{"compound": "NbVC2", "space_group": "No. 123", "system": "in the TaNbC2 lattice", "method": "PET-MAD-S 1.6 (machine-learned potential)", "bulk modulus [GPa]": 230}